Simulation summary

## the reaction Si2H6* → SiH3SiH2* + H* on Si-terminated tetragonal MoSi2(112) precovered with 19.4 Mo per nm², 1.24 nm² cell
rev-vdW-DF2 results
remark: this method missed its lab check on clean surfaces' barriers; an adsorbed state may be short-lived; a pose with a barely broken bond is lower; the surface itself rearranges; the layer rearranges into a lower form than its reference; only an estimate, as no saddle converged
reverse barrier height, Eb,rev, from products at infinite separation on the surface: 1.00 eV

## parallel bilayer of Bi2Se3 on InSe in AbbA CaBcA stacking, sites lettered from the bottom, anions in capitals, strained to a common lattice
LDA results
remark: not checked against measurements
energy relative to AbbA BcAbC stacking: -3.96 meV per unit cell
vertical separation between the closest atomic planes of neighboring layers: 2.710 Å
electrostatic potential difference (vacuum above minus vacuum below): -12.0 mV
rigid-layer shear (C) mode frequency: 14.0 cm-1
interlayer breathing mode of rigid layers: 24.1 cm-1

## gas-phase reaction Ru(PhEt)(chd) → Ru(PhEt) + chd, PhEt: ethylbenzene, chd: 1,3-cyclohexadiene
CCSD(T)//PBE0-D3(BJ) results
remark: not checked against measurements
enthalpy of bond dissociation at 298 K: 380.7 kJ/mol

## amorphous InGaZnO4, Zn atom (bonded to 4 O at 1.96 to 2.07 Å), defect-free, quenched sample 6
r2SCAN with semicore states results
remark: such values missed their lab check; a learned potential made the glass
nuclear quadrupole coupling constant C_Q of ⁶⁷Zn: -16.6 MHz

## amorphous oxide with a metal composition of In:Ga:Zn = 4:2:3, O atom (bonded to 3 In; 2.61 Å from the defect) at an O vacancy holding two H (charge +2; as one H on metal and a hydroxyl; the missing O was bonded to 3 In; nearest metals In at 2.0 Å, In at 2.2 Å, In at 2.2 Å, Ga at 3.0 Å and Zn at 3.1 Å)
r2SCAN results
remark: not checked against measurements; a learned potential made the glass; without the cell's charged background, about 0.2 eV higher per unit of positive charge; with the core hole its sign may differ
O 1s binding energy shift without final-state effects, relative to the O average in the defect-free film: -0.14 eV
initial-state ΔBE(O 1s) vs. the same atom without the defect: 0.19 eV

## amorphous oxide with a metal composition of In:Ga:Zn = 5:1:3, O atom (bonded to 1 Ga and 2 Zn; 2.59 Å from the defect) at interstitial H (charge -1; as H on metal; nearest metals Zn at 1.7 Å, In at 1.8 Å, Zn at 2.6 Å, Zn at 3.1 Å and Ga at 3.2 Å)
r2SCAN results
remark: such values missed their lab check; a learned potential made the glass; usually not the lowest form at this charge
¹⁷O NMR quadrupolar coupling parameter C_Q: 3.68 MHz
electric-field-gradient (EFG) asymmetry η: 0.42

## regular Hf-O bond near the a-HfO2/a-InGaZnO4 interface, 2.3 Å into the amorphous HfO2 from interface 1, total charge 0, reaction: Hf-O + H2 → Hf-H + H-O
r2SCAN+rVV10 results
remark: one path at one site in one model; not checked against measurements
forward barrier height: 0.37 eV
reverse barrier: 0.34 eV
total-energy change from initial to final state: 0.03 eV

## amorphous SiO2 surface with an OH density of 4.1 nm⁻², reaction O-H* + Ru(tmm)(CO)3 → O-Ru(CO)3(tmm·H)* (Ru(tmm)(CO)3 = tricarbonyl(trimethylenemethane)ruthenium) at a full inhibitor layer of (dimethylamino)trimethylsilane (bound by SiMe3(NMe2) + H* → SiC3H9* + C2H7N; 2.8 per nm²), less one molecule per cell,, 1.45 nm² cell, gas at 10 Pa
transition-state theory on optB88-vdW//r2SCAN+rVV10 results
remark: not checked against measurements; one patch of a glass that a learned potential made; the slab has a lower form; with estimated vibrations
Arrhenius activation energy Ea with the adsorbed state as initial state, T = 250 °C: 1.57 eV
common logarithm of the forward reaction rate coefficient (per second, from the adsorbed state) at 250 °C: -3.2
log10(k_rev/s⁻¹) at 250 °C: 2.1
log10(r_fwd / s⁻¹) per site at 250 °C, reverse reaction neglected: -9.5

## anatase TiO2 (space group I41/amd), Mg on Ti's site next to interstitial H, charge -1, atom: O with 2 Ti at 1.86 Å and 1 Mg at 2.10 Å, 2.1 Å from the defect
PBEsol ΔSCF on r2SCAN geometries results
remark: such values missed their lab check
O 1s XPS chemical shift relative to the defect-free host: -0.34 eV

## MoCp(CO)2(NO) adsorbed on Mo(321)
rev-vdW-DF2 results
remark: this method missed its lab check
adsorbate binding energy (negative = attractive): -6.31 eV
energy of formation from Mo(s), CH4(g), H2O(g), NH3(g) and H2(g): 5.46 eV

## polar orthorhombic (Pca21) ZrO2 with Si on 6.25% of the cation sites, stress-free, one quasi-random Zr30Si2O64 cell, single domain, axis 1 the long one and 3 along the polarization as counted from fluorite
r2SCAN results
remark: not checked against measurements; the polar phase is strongly distorted
clamped-film piezoelectric coefficient d33,f along c: -4.85 pm/V

## AlH(hfac) on Rh(111), hfac: hexafluoroacetylacetonate
r2SCAN+rVV10//rev-vdW-DF2 results
remark: the same calculation in rev-vdW-DF2 missed its lab check; the slab's lower magnetic state isn't used
energy of formation from Al(s), H2O(g), CH4(g), HF(g) and H2(g): 5.53 eV

## product complex of the gas-phase protolysis Rh(CH2CHCH2)3 + CH3CH(CH3)OH → Rh(CH3CH(CH3)O)(CH2CHCH2)2 + CH3CHCH2, singlet
PW6B95-D3(BJ)//ωB97X-D3(BJ) results
remark: not checked against measurements
ΔH(298 K) relative to separated reactants: 7.7 kJ/mol

## an isolated pair of neutral Ni and Sn atoms, lowest electronic state found, classical scattering by the repulsive part of the potential, by centre-of-mass energy
scalar-relativistic PBE0 results
remark: not checked against measurements
momentum-transfer cross section at 100 eV: 4.33 Å²
momentum-transfer cross section at 300 eV: 2.77 Å²
momentum-transfer cross section at 1000 eV: 1.49 Å²
momentum-transfer cross section at 3000 eV: 0.798 Å²

## reaction 1/2 [Cu(iPr-amd)]2(g) + 3 Al(CH3)3(g) → CuAl2(s) + Al(iPr-amd)(CH3)2(g) + 7/4 C2H4(g) + 7/2 CH4(g), iPr-amd: N,N'-diisopropylacetamidinate
ωB97M(2) with measured sublimation enthalpies and rev-vdW-DF2's formation energy of the solid results
remark: the same calculation in ωB97M-V missed its lab check
ΔHr at 298 K: -2.40 eV

## H⁻ + HCN⁺ ion-pair channel of gas-phase H2CN under electron impact, parent molecule: methaniminyl radical
B2GP-PLYP-D3(BJ)//ωB97X-D3(BJ) results
remark: not checked against measurements
thermodynamic energy threshold E_thr at 0 K: 14.03 eV

## first intermediate in the wet etching of silicon nitride by HF2⁻(aq), modeled as Si-N bond breaking in the Si(NHSiH3)(NH2)2-NHSiH3 cluster, 3 further explicit waters, etchant at 1 mol/L, associative path; at this point: adduct
B3LYP-D4/C-PCM results
Si(central)–N(leaving) bond length: 1.755 Å
internuclear separation R(Si–F) of the new bond: 1.742 Å
angle between the newly formed bond and the leaving-group bond: 91 degrees

## amorphous In-Ga-Zn oxide (In:Ga:Zn = 2:1:2), O atom (bonded to 1 In, 1 Ga and 1 Zn at 1.82 to 2.09 Å), defect-free, quenched sample 4
r2SCAN results
remark: such values missed their lab check; a learned potential made the glass
¹⁷O NMR quadrupolar coupling parameter C_Q: 4.74 MHz
electric-field-gradient (EFG) asymmetry η: 0.30

## monoclinic HfO2 (space group P2_1/c), As replacing O, threefold O site, charge -1, As relaxed off the site, no free-carrier scattering, averaged over directions
PBEsol (partly with r2SCAN force constants) + T-matrix and Boltzmann transport results
remark: the same calculation in r2SCAN missed its lab check on dopants that give free carriers; the defect's scattering is probably a little low; the host's anharmonic force constants fit less well than usual
number density of defects degrading the 300 K lattice thermal conductivity by 10%: 2.4e+19 cm⁻³
number density of defects degrading the 300 K lattice thermal conductivity by 50%: 3.8e+20 cm⁻³

## gaseous Fe(PF3)3, name: tris(trifluorophosphine)iron
ωB97M-V//ωB97X-D3(BJ) results
Fe 3d character of the orbital vacated on vertical ionization: 80 %
P 3p character of the orbital vacated on vertical ionization: 11 %
F 2p character of the orbital vacated on vertical ionization: 5 %
fraction of the orbital vacated by vertical ionization not spanned by the occupied free-atom shells: 4 %
rms radius of the orbital vacated by ionization without geometry relaxation: 1.2 Å

## 4H-SiC, pair made of a H interstitial and B replacing Si, 4H polytype, charge -1, spin 1/2, on the hexagonal site of Si, about C3v symmetry
DD-PBE0 on HSE06 geometries results
total spin population on the B atoms: 0.32 electrons
total spin population on the C atoms: 0.25 electrons
total spin population on the H atoms: 0.03 electrons
total spin population on the Si atoms: 0.40 electrons

## bare NiAl(110), surface Ni atom (bonded to 6 Al and 4 Ni, and to C of the adsorbate; 0.1 Å below the adsorbate-free surface's top heavy atom; one of 2 alike) beside reacted ZnMe2 (split into CH3Zn (on Al and Ni) and CH3 (on Al and Ni)), coverage 1.08 per nm²
r2SCAN ΔSCF on r2SCAN+rVV10 geometries results
remark: its lab check passed, but had no case like this; other products may be lower
Ni 2p3/2 binding energy (referenced to the Fermi level, calibrated to one measured line): 852.59 eV
ΔEB(Ni 2p3/2) relative to the substrate line: -0.29 eV
initial-state contribution to the Ni 2p3/2 core-level shift relative to the substrate peak: -0.21 eV
relaxation contribution to the Ni 2p3/2 chemical shift with respect to the substrate peak: -0.08 eV

## amorphous Ga2O3, O atom (neighbours Ga at 1.88 Å (which has 5 O), Ga at 1.94 Å (5 O), Ga at 1.96 Å (5 O); 2.52 Å from the defect) at interstitial H (charge -1; as H on metal; nearest metals Ga at 1.6 Å, Ga at 2.1 Å, Ga at 2.8 Å, Ga at 2.8 Å and Ga at 3.5 Å)
r2SCAN results
remark: not checked against measurements; a learned potential made the glass; usually not the lowest form at this charge; without the cell's charged background, about 0.2 eV higher per unit of positive charge; with the core hole its sign may differ
O 1s binding energy shift without final-state effects, relative to the O average in the defect-free film: -0.67 eV
initial-state ΔBE(O 1s) vs. the same atom without the defect: -0.58 eV

## CoSi2 (space group Fm-3m), solute Mo atoms, rich limits set by the pure elements or spontaneous vacancies, ignoring other compounds
PBEsol on r2SCAN geometries results
remark: the same calculation in r2SCAN missed its lab check; this route is in doubt
Q (V_Co mechanism, equilibrium, Co-rich, from the most stable site): 6.65 eV
Si-rich equilibrium activation enthalpy of diffusion via V_Co, with its most stable site as the zero of energy: 3.04 eV